formula & symmetry & system & functional & remark & result \\
\hline
(10-10)-oriented Ca$_2$Zn$_3$Al surface & P6$_3$/mmc, no. 194 & 14.5 Å film & r²SCAN & - & surface energy 0.82 J/m2 \\
(11-20)-oriented MgGa surface & P-6m2, no. 187 & 9.5 Å film & HSE12 & - & theoretical E$_g$ 0.00 eV \\
Ag2Cu7 & Immm & (001) surface, 12.5 Å film & PBEsol & - & surface energy 1.16 J/m2 \\
Ge$_2$O$_3$ & - & selenium at the oxygen position (SeO) in a sheet, 1 in 18 & HSE06 & doubtful & electron affinity (EA) 2.06 eV \\
Zr5ScSn2 & I4/mmm & - & PET-MAD-S 1.6 (machine-learned potential) & - & polycrystalline shear wave velocity 2.350 km/s; elastic Debye temperature θ$_D$ 278.8 K \\
TaNbAs4 & P1 & - & HISS & - & V/N 17.7 Å3/atom \\
Sn$_8$Ge$_3$Si$_5$ & Pm, no. 6 & - & r²SCAN & - & cell length a 8.585 angstrom; length of lattice vector b 4.244 angstrom; lattice constant c 12.82 angstrom \\
(100)-oriented Ba$_2$MnB$_2$O$_6$ surface & C2/m, no. 12 & 12.5 Å film & r²SCAN & not the ground state & net spin moment 0.45 μ_B/atom \\
(11-20)-oriented BaSrNCl surface & R3m, no. 160 & 7.9 Å film & optB88-vdW & - & electron affinity (EA) 1.81 eV \\
WSn3S5Se3 & Cm & neutral Se vacancy (site 2 of 3), 24-atom cell, from the pure elements & HSE06 & doubtful: it includes the strain energy of another functional's geometry & defect formation enthalpy ΔH$_f$ -0.95 eV \\
SnPt$_2$S$_2$Se$_4$ & C2/m, no. 12 & - & rVV10 & - & V/N 22.5 Å3/atom \\
InTeH & P1, no. 1 & cadmium at the indium position (CdIn) (site 2 of 2), 1 in 8 & HSE06+D3(BJ) & - & theoretical largest spacing between adjacent energy levels near the Fermi level 1.447 eV; theoretical E$_{LUMO}$ − E$_{HOMO}$ 0.000 eV \\